Calculated properties

Y-substituted polar orthorhombic ZrO2 with Y on 6.25% of cation sites and 1.56% of the O sites vacant to compensate it, in-plane lattice fixed to the polar phase's (001) plane at -1% biaxial strain, most stable orientation of this phase, one Zr30Y2O63 special quasirandom structure; DFT (r2SCAN) (remark: not checked against measurements); short lattice constant of the pseudocubic cell: 5.037 Å; intermediate axis length of the pseudocubic unit cell: 5.159 Å; max(apc, bpc, cpc): 5.243 Å
Ti-substituted ZrO2 with the tetragonal P42/nmc structure and an Ti cation fraction of 6.25%, in-plane lattice fixed to the polar phase's (111) plane at +3% biaxial strain, most stable orientation of this phase, one Zr30Ti2O64 special quasirandom structure; DFT (PBEsol) (remark: not checked against measurements; the tetragonal cell is distorted, and is tetragonal only on average); short lattice constant of the pseudocubic cell: 5.086 Å; intermediate axis length of the pseudocubic unit cell: 5.112 Å; max(apc, bpc, cpc): 5.257 Å
tetragonal (P42/nmc) ZrO2 with Sr on 3.12% of the cation sites and Ta on 6.25% of the cation sites, stress-free, one quasi-random Zr29Ta2SrO64 cell; hybrid DFT (HSE06) (remark: not checked against measurements; the tetragonal cell is distorted, and is tetragonal only on average); short lattice constant of the pseudocubic cell: 5.090 Å; intermediate axis length of the pseudocubic unit cell: 5.096 Å; max(apc, bpc, cpc): 5.221 Å
antipolar orthorhombic (Pbca) Hf0.5Zr0.5O2 with Ca on 6.25% of the cation sites and compensating vacancies on 3.12% of the O sites, stress-free, one quasi-random Hf15Zr15Ca2O62 cell; DFT-LDA (remark: not checked against measurements); short lattice constant of the pseudocubic cell: 4.967 Å; intermediate axis length of the pseudocubic unit cell: 5.054 Å; max(apc, bpc, cpc): 5.209 Å
tetragonal P42/nmc HfO2 with Gd substituting 6.25% of the cation sites and charge-compensating vacancies on 1.56% of the O sites, in-plane lattice fixed to the polar phase's (111) plane at -1% biaxial strain, most stable orientation of this phase, one Hf30Gd2O63 special quasirandom structure; DFT-LDA (remark: not checked against measurements; the tetragonal cell is distorted, and is tetragonal only on average); short lattice constant of the pseudocubic cell: 5.037 Å; intermediate axis length of the pseudocubic unit cell: 5.059 Å; max(apc, bpc, cpc): 5.096 Å
Al-substituted polar orthorhombic ZrO2 with Al on 6.25% of cation sites and 1.56% of the O sites vacant to compensate it, in-plane lattice fixed to the polar phase's (001) plane at 0% biaxial strain, most stable orientation of this phase, one Zr30Al2O63 special quasirandom structure; DFT (r2SCAN) (remark: not checked against measurements); short lattice constant of the pseudocubic cell: 5.054 Å; intermediate axis length of the pseudocubic unit cell: 5.082 Å; max(apc, bpc, cpc): 5.276 Å
antipolar Pbca HfO2 with cation-site fractions of 12.5% V and 3.12% compensating vacancies, unstressed, disorder represented by a single Hf27V4O64 quasirandom cell; r²SCAN+rVV10 (remark: not checked against measurements); short lattice constant of the pseudocubic cell: 4.942 Å; intermediate axis length of the pseudocubic unit cell: 5.037 Å; max(apc, bpc, cpc): 5.189 Å
tetragonal P42/nmc Hf0.5Zr0.5O2 with Cr substituting 12.5% of the cation sites and charge-compensating vacancies on 3.12% of the O sites, unstressed, disorder represented by a single Hf14Zr14Cr4O62 quasirandom cell; hybrid DFT (HSE06) (remark: not checked against measurements; the tetragonal cell is distorted, and is tetragonal only on average); short lattice constant of the pseudocubic cell: 5.046 Å; intermediate axis length of the pseudocubic unit cell: 5.067 Å; max(apc, bpc, cpc): 5.141 Å
monoclinic HfO2, space group P21/c, doped with yttrium (6.25% of cation sites) and containing 1.56% compensating oxygen vacancies, in-plane lattice fixed to the polar phase's (111) plane at +3% biaxial strain, most stable orientation of this phase, one Hf30Y2O63 special quasirandom structure; DFT (PBEsol) (remark: not checked against measurements); short lattice constant of the pseudocubic cell: 4.976 Å; intermediate axis length of the pseudocubic unit cell: 5.143 Å; max(apc, bpc, cpc): 5.333 Å
orthorhombic antipolar HfO2 (space group No. 61, Pbca) containing silicon on 6.25% of its cation sites, in-plane lattice fixed to the polar phase's (001) plane at +1% biaxial strain, most stable orientation of this phase, one Hf30Si2O64 special quasirandom structure; DFT (PBEsol) (remark: not checked against measurements); short lattice constant of the pseudocubic cell: 4.929 Å; intermediate axis length of the pseudocubic unit cell: 5.038 Å; max(apc, bpc, cpc): 5.317 Å
antipolar orthorhombic (Pbca) ZrO2 with Zn on 6.25% of the cation sites and compensating vacancies on 3.12% of the O sites, stress-free, one quasi-random Zr30Zn2O62 cell; r²SCAN+rVV10 (remark: not checked against measurements); short lattice constant of the pseudocubic cell: 5.038 Å; intermediate axis length of the pseudocubic unit cell: 5.110 Å; max(apc, bpc, cpc): 5.219 Å
tetragonal P42/nmc ZrO2 with Ga substituting 12.5% of the cation sites and charge-compensating vacancies on 3.12% of the O sites, in-plane lattice fixed to the polar phase's (111) plane at +2% biaxial strain, most stable orientation of this phase, one Zr28Ga4O62 special quasirandom structure; r²SCAN+rVV10 (remark: not checked against measurements; the tetragonal cell is distorted, and is tetragonal only on average); short lattice constant of the pseudocubic cell: 5.105 Å; intermediate axis length of the pseudocubic unit cell: 5.108 Å; max(apc, bpc, cpc): 5.230 Å